Computed values

Calculations on La3Co7Ga2 [C2/m] with PBEsol yield a lattice constant a of 8.999 Å, a lattice constant b of 5.196 Å and a lattice constant c of 8.282 Å.
Calculations on Sb substituting for Si in Ag2ZnSiTe4 [I-42m] (1 in 5) with r2SCAN yield a lattice constant a of 6.129 Å, a lattice constant c of 13.01 Å, a mean distance from the doped site to its 4 nearest neighbours of 2.884 Å and a change in volume per atom of 1.947 %.
Experimentally, NbSe2 (P63/mmc) has a = 3.44 Å. With r2SCAN+D3(BJ), we obtain for 2H-NbSe2 [P63/mmc] a lattice constant a of 3.457 Å and a lattice constant c of 12.92 Å.
Calculations on CuAuAgIn₂ [P3m1] with r2SCAN yield a lattice constant a of 4.493 Å, a lattice constant c of 5.592 Å, a density of 10.16 g/cm³, a mean distance to the nearest neighbour of 2.719 Å and a mean distance from Cu to its 11 nearest neighbours of 2.834 Å.